Calculated properties

When a hydrogen interstitial next to a fluorine-on-oxygen substitution (H_i–F_O) in rhombohedral AlLaO3 (#167) (charge 0, C1 symmetry, atom: the defect's H, with 1 Al, 1 F, 1 O and 2 La as neighbours) is calculated with r2SCAN meta-GGA, the on-site force constant along the stiffest axis (all other atoms fixed) is 7.76 eV/Å², the on-site force constant along the intermediate principal axis (all other atoms fixed) is 6.93 eV/Å², the lowest eigenvalue of the single-atom Hessian (all other atoms frozen) is 5.83 eV/Å² and the decrease in harmonic zero-point energy on replacing hydrogen with deuterium is 73 meV.

When nitrogen on the oxygen site with added hydrogen near the interface of a-Al2O3 on a-InGaZn4O7 (a-Al2O3 side of interface 1, d = 0.3 Å) is calculated with r2SCAN meta-GGA (remark: one site in one model; not checked against measurements), the reaction energy of passivation with H2 as the atomic reservoir, EF at midgap of amorphous InGaZn4O7 (negative if exothermic) is -1.90 eV.

When the gas-phase oxidative addition RhCl3 + CH4 → RhH(CH3)Cl3 is calculated with CCSD(T)//ωB97X-D3(BJ) (remark: the same calculation in ωB97M-V missed its lab check on transition metals' reaction enthalpies; a ground state's spin is unsure; a species has a lower, rearranged form; a species is a high-lying triplet, not what would really form), the ΔH of reaction at 298 K is 85.5 kJ/mol.

We ran r2SCAN meta-GGA on Y on La's site next to Zr on La's site in hexagonal La2O3 (P-3m1) (charge +1, on the O site with 4 La at 2.37 to 2.45 Å) (remark: such values missed their lab check) and found that its initial-state O 1s core-level binding energy shift relative to the pristine crystal for an atom 1.3 Å from the defect center is 0.27 eV, its initial-state chemical shift of the O 1s binding energy with respect to the defect-free host, averaged over 2 atoms located 2.2 Å from the center of the defect is 0.27 eV, its initial-state chemical shift of the O 1s binding energy with respect to the defect-free host, averaged over 2 atoms located 2.6 Å from the center of the defect is 0.39 eV, its initial-state O 1s core-level binding energy shift relative to the pristine crystal for an atom 2.9 Å from the defect center is -0.19 eV, its initial-state O 1s core-level binding energy shift relative to the pristine crystal for an atom 3.1 Å from the defect center is 0.36 eV and its initial-state O 1s core-level binding energy shift relative to the pristine crystal for an atom 4.5 Å from the defect center is -0.12 eV.

We ran r2SCAN meta-GGA on C_As at the Al core of the 30° Shockley partial dislocation in AlAs (#216) (Burgers vector 1/6⟨112⟩, line along ⟨110⟩, glide plane (111), core structure: glide set, with its core atoms paired along the line, one defect per 16.1 Å of line) (remark: this method missed its lab check in Si; includes the potential of a charged line, which depends on the cell) and found that its binding energy to the dislocation (positive = attractive) for a mid-gap Fermi level, charge state +1 at the core and -1 in the bulk is 0.56 eV and its Eb to the dislocation (q = -1, Eb > 0 attractive) is 0.15 eV.

When the reaction Ni(Cp)* → Ni* + (Cp)* on Al-terminated Ni2Al3(10-11) is calculated with r2SCAN+rVV10//rev-vdW-DF2 (remark: the same calculation in rev-vdW-DF2 missed its lab check; a much lower path may exist), the Ea from the adsorbed reactant is 1.73 eV.

We ran rev-vdW-DF2 on TiCpCl3 adsorbed on Al-terminated γ-TiAl(110) precovered with 5.8 C2H5 per nm² (periodic surface cell of 1.37 square nanometres) (remark: the surface itself rearranges; may include a further rebuilding of the surface) and found that its adsorbate net charge from Bader charge analysis is -0.05 e, its work function change upon adsorption, ΔΦ is 0.17 eV and its largest harmonic frequency of the adsorbed species is 3169 cm^-1.

We ran HSE06 hybrid DFT on a titanium-on-silicon substitution next to antisite silicon on the carbon sublattice (Ti_Si–Si_C) in 4H-CSi (4H polytype, charge +3, spin 1/2, on the quasi-cubic site of C and the quasi-cubic site of Si, about Cs symmetry, nucleus: Si with 3 C at 1.78 to 1.88 Å and 1 Ti at 2.25 Å, 2.25 Å from the atom with the most spin) (remark: the ground state is unsure) and found that its Voronoi spin population of the atom is -0.018 electrons, its s-orbital spin population in the atom's PAW sphere is -0.002 electrons and its p-projected spin magnetization within the atom's PAW sphere is -0.011 electrons.

We ran a mean-field microkinetic model on optB88-vdW//rev-vdW-DF2 (worse than guessing on published processes) on thermal ALD of PtSi on Si-terminated PtSi(011) (b < a < c setting) using sequential Pt(PF3)4, SiCl4 and H2 pulses (doses: 10 Pa for 2 s then 100 Pa for 10 s then 100 Pa for 10 s, with 5 s purges) (remark: this model missed its lab check; growth from the precursor alone may be false; saturation is unsure, as dense layers rebuild the surface; self-limited growth, off the film's composition; not yet steady; growth that counts as self-limited may still rise with the dose) and found that its net areal density of Pt atoms added per cycle at 400 °C is 25 atoms/nm².

We ran r2SCAN meta-GGA on an O atom (bonded to 1 In and 2 Ga; to 2 In and 2 Ga without the defect; 3.10 Å from the defect) at an O vacancy (charge 0; the missing O was bonded to 3 Ga; nearest metals Ga at 1.2 Å, Ga at 1.7 Å, Ga at 3.0 Å, Zn at 3.1 Å and Ga at 3.5 Å) in amorphous In-Ga-Zn-O (In:Ga:Zn = 1:4:1) (remark: such values missed their lab check; a learned potential made the glass) and found that its oxygen-17 quadrupolar coupling C_Q is -2.98 MHz and its asymmetry parameter of the nuclear quadrupole interaction is 0.80.

We ran HSE06 hybrid DFT on a technetium-on-aluminum substitution (Tc_Al) in alpha-Al2O3 (charge 0, spin 1, about C1 symmetry, nucleus: Al with 6 O at 1.85 to 1.96 Å, 2.84 Å from the atom with the most spin) (remark: the isotropic part lacks core polarization) and found that its smallest-magnitude principal value of the ²⁷Al hyperfine tensor is 4.58 MHz, its intermediate-magnitude principal component of A(²⁷Al) is 4.69 MHz and its largest-magnitude principal component of A(²⁷Al) is 7.00 MHz.

We ran HSE06 hybrid DFT on a normal Si-N bond in the near-interface region of Si3N4 on the polar faces of Al0.25Ga0.75N (1.1 Å into the amorphous Si3N4 from interface 2, the N face, (000-1), of Al0.25Ga0.75N against Si3N4, total charge 0, reaction: Si-N + HF → Si-F + H-N) (remark: one path at one site in one model; the bonds that change differ from those named; may include a change elsewhere in the stack; not checked against measurements) and found that its energy of the reaction-path starting point relative to the neutral site and HF at infinite separation is -0.28 eV, its apparent reaction barrier measured from the isolated neutral site and gaseous HF is 2.80 eV and its energy of the final state with respect to the neutral site plus free HF is -0.70 eV.

We ran PBEsol on HSE06 geometries on a tin-on-gallium substitution next to a lithium-on-zinc substitution (Sn_Ga–Li_Zn) in GaInO4Zn (#10) (Ga and Zn ordered in rows, charge +1, spin 1/2, about C1 symmetry, nucleus: O with 2 Ga at 1.97 to 1.98 Å and 1 Li at 2.14 Å, with the most spin) and found that its a_iso(¹⁷O) is -20.3 MHz, its axial component of the ¹⁷O hyperfine tensor, (A∥ − A_iso)/2 is -67.9 MHz, its oxygen-17 quadrupole coupling constant (QCC) is -4.29 MHz and its Voronoi spin population of the atom is 0.454 electrons.

When Hf on Si's site next to interstitial Na in α-quartz SiO2 (P3221) (net spin 0 μB at charge +1 and 1 μB at charge 0) is calculated with HISS (remark: one charge is never the lowest (negative U); from an extrapolated curve; such values missed their lab check), the E(q = 0, Req of q = +1) − E(q = 0, Req of q = 0) is 1.85 eV and the Huang-Rhys parameter for charge state 0, from the relaxed geometry of charge state +1 is 61.

When interstitial O (0.9 Å outside the electrode's outer plane; nearest its centre are O at 0.0 Å, Hf at 2.0 Å and Ti at 2.0 Å) in a stack of TiN(111)/m-HfO2(001)/TiN(111) stack is calculated with PBEsol on r2SCAN geometries (remark: atoms' shifts narrowly missed their lab check; one small model of the interface), the defect-induced initial-state Ti 2p core-level shift for one atom 3.3 Å from the defect center is -0.01 eV, the defect-induced initial-state Hf 4f core-level shift for one atom 3.4 Å from the defect center is 0.14 eV and the defect-induced initial-state Ti 2p core-level shift for one atom 3.5 Å from the defect center is -0.02 eV.

We ran r2SCAN+rVV10 on a top Zr atom (originally bonded to 6 O) carrying 4 OCH3 (the surface has 4 H on its O atoms) on pristine monoclinic ZrO2(-111) (in-plane supercell area: 1.33 nm2) (remark: a state may be metastable) and found that its Δz(Zr), outward positive is 0.34 angstrom and its residual coordination number of the Zr atom to the surface is 4.

When the breaking of the Si–C bond in SiF3-CH2CH2SiH3 (model cluster for SiC or SiCO) by aqueous HF (associative pathway, 3 additional explicit waters, etchant concentration 1 mol/L) is calculated with LC-ωPBE-D3(BJ)/SMD//B3LYP-D4 (remark: this method missed its lab check), the free energy of the pre-reaction complex with respect to the isolated reactants at 25 °C is 31.1 kJ/mol, the Gibbs free energy of the first transition state (Si-F bond formation and 2 H transfers) relative to the separated reactants at 25 °C is 48.8 kJ/mol, the G(adduct intermediate) − G(separated reactants) at 25 °C is 26.3 kJ/mol, the Gibbs energy of the second transition state relative to the separated reactants (Si-O forms, Si-C breaks and 2 H transfers, 25 °C) is 136.4 kJ/mol and the Gibbs free energy of the product complex relative to the separated reactants at 25 °C is -73.5 kJ/mol.

We ran r2SCAN+rVV10 on the reaction C3H8(g) → CH(CH3)2* + H* (dissociative adsorption; CH(CH3)2 goes to the Ga atom and H to the N atom) at two top atoms that face each other across a trough (bare Ga and bare N) on clean GaN(10-10) (1.32 nm² cell) (remark: this method missed its lab check on barriers) and found that its Ea from the adsorbed state is 0.81 eV, its saddle-point energy relative to the separated reactants is 0.31 eV, its reverse barrier height Eb,rev is 1.41 eV and its Ea,overall (largest energy increase from any state to a later one) is 0.81 eV.

We ran PBE0-D3(BJ)//ωB97X-D3(BJ) on the exchange reaction SiHCl(CH2CH3)2(g) + Zn(C2H5)2(g) → SiH(CH2CH3)3(g) + Zn(C2H5)Cl(g) (remark: not checked against measurements) and found that its ΔH of reaction at 298 K is -60.0 kJ/mol.

We ran r2SCAN meta-GGA on Rh on Ta's site in Ta5N6 (P63/mcm) (the lowest of the inequivalent sites) (remark: not checked against measurements; the ideal crystal is unstable in this method) and found that its heat of solution of rhodium (references: bulk Rh and bulk Ta) is 2.87 eV.

We ran r2SCAN meta-GGA on an In atom (bonded to 5 O; 2.93 Å from the defect) at an O vacancy (charge +2; the missing O was bonded to 1 In and 2 Ga; nearest metals Ga at 2.1 Å, Ga at 2.2 Å, In at 2.9 Å, In at 3.3 Å and Ga at 3.4 Å) in amorphous In-Ga-O with In:Ga = 1:2 (remark: such values missed their lab check, which had only other elements; a learned potential made the glass) and found that its ¹¹⁵In NQCC (C_Q) is -489 MHz and its asymmetry parameter of the nuclear quadrupole interaction is 0.16.

When substitutional V on the W site in amorphous Ru46W28N26 (averaged over the different sites) is calculated with RPBE on r2SCAN geometries (remark: not checked against measurements; a learned potential made the glass; only 2 sites gave a value; sites were chosen for an easy hop of the host's atom), the E_bind to an adjacent W vacancy (> 0 for attraction) is -0.03 eV, the Em into a neighbouring V_W is 0.76 eV and the vacancy-mechanism activation energy referenced to W self-diffusion, ΔEm − Eb with Eb positive for attraction is -0.51 eV.

When a vacancy of O in wurtzite BeO (P63mc) (net spin 1 μB at charge -3 and 0 μB at charge -4, in a metastable form at charge -3) is calculated with DD-r2SCAN (remark: one charge is never the lowest (negative U); the same atoms are lower as another defect; an unsure charge correction; such values missed their lab check), the E(q = -3, Req of q = -4) − E(q = -3, Req of q = -3) is 1.96 eV and the E(q = -4, Req of q = -3) − E(q = -4, Req of q = -4) is 1.45 eV.

We ran PBEsol on r2SCAN+rVV10 geometries on a free-standing (100) film of 6 cation layers cut from cubic (Fm-3m) ZrO2 (with 2 H2O taken up on each face per 26 Å² cell) (remark: not checked against measurements; the film left that phase as it relaxed, and what it became depends on the search) and found that its surface excess energy per unit area relative to the parent crystal and gaseous H2O at 0 K, averaged over both sides is -0.501 J/m^2 and its energy with respect to the bulk monoclinic (P21/c) phase and isolated H2O at 0 K is 8.7 meV per cation.

We ran r2SCAN+rVV10 on the etch step (*N)2(*NH)SiF + H2O(g) → (*N)(*NH)SiF(OH) + *NH (H2O breaking the Si-N back bond (to *N)) on β-Si3N4(0001) with 6.0 F and 6.0 NH per nm² (1.50 nm² cell) and found that its bond length d_Si–O in the product for the bond formed in the reaction is 1.62 angstrom and its bond length d_N–H in the product for the bond formed in the reaction is 1.01 angstrom.

We ran rev-vdW-DF2 with spin-orbit coupling on parallel bilayer GaSe with AbbA BccB stacking (under 1 GPa of vertical compressive stress, atomic planes lettered upward, capitals mark anions) (remark: not checked against measurements) and found that its difference in mean electrostatic potential at the atomic sites (upper layer minus lower) is -34.6 mV.

When (001)-oriented polar orthorhombic Hf0.5Zr0.5O2 (space group Pca2_1) between short-circuited (110)-oriented molybdenum electrodes (8 cation planes thick, ordered alloy, bcc Mo strained to fit the film, abrupt single-domain model, polarization counted from cubic fluorite, with Mo in place of all the outermost cations and 1 O added for each outermost cation at its top interface) is calculated with PBEsol on r2SCAN+rVV10 geometries (remark: not checked against measurements; an energy is sensitive to spin), the up-polarity energy with respect to down polarity is -1.00 J/m^2.

When the reaction SiH4* → SiH3* + H* on Si-terminated MnP-type RhSi(011) (axes b < a < c) precovered with 12.6 Si per nm² (periodic surface cell of 1.58 square nanometres) is calculated with RPBE//rev-vdW-DF2 (remark: not checked against measurements; the search may have missed a lower arrangement of the layer), the reaction energy E_rxn, non-interacting separate adsorbates is -0.74 eV.

We ran RPBE on r2SCAN geometries on Sb on Ni's site in amorphous Ni50Ta50 (mean over sites) (remark: not checked against measurements; a learned potential made the glass; only 2 sites gave a value; sites were chosen for an easy hop of the host's atom) and found that its E_bind to an adjacent Ni vacancy (> 0 for attraction) is 0.44 eV.

We ran HSE06 on r2SCAN+rVV10 geometries on Sc-doped polar orthorhombic Hf0.5Zr0.5O2 (Pca2₁) with Sc on 12.5% of cation sites and charge-compensating vacancies on 3.12% of O sites (ε = +2% (biaxial), (111) film, Hf14Zr14Sc4O62 SQS supercell, uniform P reversal, oxygen moving across the cation planes via a Pbcm structure) (remark: the polar phase is strongly distorted) and found that its calculated band-gap energy (at the transition state) is 5.10 eV.

We ran rev-vdW-DF2 on HCOO adsorbed on Mo(321) precovered with 1.2 PhEt per nm² (1.67 nm² cell, PhEt: ethylbenzene) and found that its adsorbate net charge from Bader charge analysis is -0.73 e, its work function change upon adsorption, ΔΦ is 0.02 eV and its largest harmonic frequency of the adsorbed species is 2952 cm^-1.

When the gas-phase ligand exchange BBr3 + Al(N(CH3)2)3 → BBr2N(CH3)2 + Al(N(CH3)2)2Br is calculated with ωB97M-V//ωB97X-D3(BJ) (remark: not checked against measurements), the ΔH of reaction at 298 K is -163.3 kJ/mol, the ΔG of reaction at 100 °C and 1 bar is -170.1 kJ/mol, the ΔG of reaction at 200 °C and 1 bar is -171.8 kJ/mol, the ΔG of reaction at 300 °C and 1 bar is -173.4 kJ/mol and the ΔG of reaction at 400 °C and 1 bar is -175.0 kJ/mol.